- substrate-free Hf₀.₅Zr₀.₅O₂ film with a thickness of 4 cation layers, cut parallel to the (110) plane of the polar Pca21 crystal, bare faces, alternately stacked Hf and Zr planes, polar direction parallel to c: HSE06 on r2SCAN+rVV10 geometries (remark: not checked against measurements; it may have no barrier to the lower form; only metastable) surface energy per unit area (mean of both faces) 1.5 J m⁻², energy difference E − E_m (m: bulk monoclinic P21/c phase) 934.8 meV per cation, magnitude of the vacuum-level step across the film 0.01 eV